Computed values

crystal & symmetry & case & theory & HSE06-calculated migration energy Em of Cu_i along the easiest route [eV] \\
\hline
Hf2MoO6 & #2 & - & a search for hops corrected in HSE06 (with a learned potential, which alone relaxed some or all structures) & 0.492 \\
LaSm3Fe4O12 & #6 & ion: Cu, by: interstitial, directions: 1 & a search for hops corrected in HSE06 (with a learned potential, which alone relaxed some or all structures) & 0.392 \\
LiCa3OsO6 & #167 & ion: Cu, by: interstitial, directions: 1 & a search for hops corrected in HSE06 (with a learned potential, which alone relaxed some or all structures) & 0.74 \\
rocksalt-derived Mg2NbN3 & #12 & ion: Cu, by: interstitial, directions: 1 & HSE06 (on a learned potential's structures, which DFT didn't relax again where its forces were small, with any size correction from that potential's own relaxations, and in HSE06's lattice) & 0.705 \\